First-principles data

DFT-r2SCAN predicts that rhodium–silicon divacancy in RhSi [No. 198] (remark: not checked against measurements) has a complex binding energy (Si vacancy and Rh vacancy, energy released on pairing) of 0.18 eV. rev-vdW-DF2 predicts that phosphorus-for-selenium substitution paired with a neighbouring selenium vacancy within the same selenium sublayer of free-standing 1L 2H-WSe2 (remark: not checked against measurements) has a complex binding energy (neutral defects, energy released on pairing) of 0.13 eV. DFT-PBEsol predicts that Al on Au's site paired with one Au vacancy in AuAl2 [Fm-3m] (remark: not checked against measurements) has a complex binding energy (Au vacancy and Al on Au's site, energy released on pairing) of 0.06 eV. DFT-HSE06 gives Cr on Mo's site beside a vacancy of S in free-standing monolayer 2H-MoS2 (remark: not checked against measurements) a complex binding energy (neutral defects, energy released on pairing) of 0.56 eV. RPBE gives Al on Zr's site paired with one Zr vacancy in Zr3Al [Pm-3m] (remark: not checked against measurements) a complex binding energy (Zr vacancy and Al on Zr's site, energy released on pairing) of 0.12 eV. DFT-r2SCAN predicts that the aluminum vacancy in Cu3Al [No. 59] (with the a axis shorter than b) (remark: not checked against measurements; its lowest form is Cu vacancy plus Cu on Al's site) has a complex binding energy (Cu vacancy and Cu on Al's site, energy released on pairing) of 0.01 eV. DFT-r2SCAN predicts that the zirconium vacancy in ZrAl [No. 63] (remark: not checked against measurements; its lowest form is Al vacancy plus Al on Zr's site; uses lower magnetic states in which it wasn't relaxed) has a complex binding energy (Al vacancy and Al on Zr's site, energy released on pairing) of 0.58 eV. rev-vdW-DF2 gives substitutional Cl on one S site with an adjacent S vacancy on the opposite side of free-standing monolayer 2H-WS2 (remark: not checked against measurements) a complex binding energy (neutral defects, energy released on pairing) of 0.58 eV. RPBE gives silicon-on-lutetium-site plus lutetium monovacancy pair in LuSi [No. 63] (remark: not checked against measurements; its lowest form is 2 × Lu vacancy plus Si interstitial) a complex binding energy (2 × Lu vacancy and Si interstitial, energy released on pairing) of 2.67 eV. DFT-r2SCAN predicts that Mo-Al divacancy in Mo3Al [Pm-3n] (remark: not checked against measurements) has a complex binding energy (Al vacancy and Mo vacancy, energy released on pairing) of -0.05 eV. rev-vdW-DF2 predicts that Ta_Mo + H adatom pair in a suspended 2H-MoTe2 monolayer (remark: the same atoms are lower as another defect; not checked against measurements) has a complex binding energy (neutral defects, energy released on pairing) of 1.11 eV. DFT-HSE06 predicts that a pair of neighboring Te vacancies in the same atomic plane of a freestanding GaTe monolayer (remark: depends on the cell's size; not checked against measurements) has a complex binding energy (neutral defects, energy released on pairing) of 0.52 eV. r2SCAN+rVV10 gives a double Se vacancy on adjacent sites, one on each face of the sheet, in unsupported monolayer 1T-HfSe2 (remark: depends on the cell's size; not checked against measurements) a complex binding energy (neutral defects, energy released on pairing) of -0.49 eV. RPBE gives aluminum-on-calcium-site plus calcium monovacancy pair in Al2Ca [No. 227] (remark: not checked against measurements) a complex binding energy (Ca vacancy and Al on Ca's site, energy released on pairing) of 0.01 eV. DFT-HSE06 predicts that oxygen-for-selenium substitution paired with a neighbouring selenium vacancy within the same selenium sublayer of free-standing 1L 2H-MoSe2 (remark: not checked against measurements) has a complex binding energy (neutral defects, energy released on pairing) of 0.03 eV. DFT-PBEsol gives nickel–silicon divacancy in Ni2Si [No. 62] (remark: not checked against measurements) a complex binding energy (Si vacancy and Ni vacancy, energy released on pairing) of 0.06 eV. RPBE predicts that aluminum–tantalum divacancy in Al3Ta [No. 139] (D022 structure) (remark: not checked against measurements) has a complex binding energy (Al vacancy and Ta vacancy, energy released on pairing) of 0.08 eV. DFT-r2SCAN predicts that aluminum-on-nickel-site plus nickel monovacancy pair in Ni2Al3 [No. 164] (remark: not checked against measurements) has a complex binding energy (Ni vacancy and Al on Ni's site, energy released on pairing) of 0.16 eV. DFT-PBEsol predicts that aluminum–lutetium divacancy in Al3Lu [No. 221] (remark: not checked against measurements) has a complex binding energy (Al vacancy and Lu vacancy, energy released on pairing) of -0.01 eV. DFT-r2SCAN predicts that aluminum–molybdenum divacancy in Al5Mo [No. 167] (remark: not checked against measurements; uses lower magnetic states in which it wasn't relaxed) has a complex binding energy (Al vacancy and Mo vacancy, energy released on pairing) of 0.11 eV. DFT-HSE06 gives a double S vacancy on adjacent sites, one on each face of the sheet, in unsupported monolayer 1T-HfS2 (remark: depends on the cell's size; not checked against measurements) a complex binding energy (neutral defects, energy released on pairing) of -0.07 eV. DFT-PBEsol gives palladium-on-aluminum-site plus aluminum monovacancy pair in Pd2Al3 [No. 164] (remark: not checked against measurements; its lowest form is 2 × Al vacancy plus Pd interstitial) a complex binding energy (2 × Al vacancy and Pd interstitial, energy released on pairing) of 0.40 eV. rev-vdW-DF2 gives C on B's site beside a vacancy of N in free-standing monolayer h-BN (remark: not checked against measurements) a complex binding energy (neutral defects, energy released on pairing) of 2.08 eV. DFT-r2SCAN predicts that tungsten-on-aluminum-site plus aluminum monovacancy pair in Al5W [No. 182] (remark: not checked against measurements) has a complex binding energy (Al vacancy and W on Al's site, energy released on pairing) of 0.24 eV. DFT-HSE06 gives a vacancy of S beside a vacancy of S in the same plane in free-standing monolayer WSSe (Janus 2H) (remark: not checked against measurements) a complex binding energy (neutral defects, energy released on pairing) of -0.01 eV.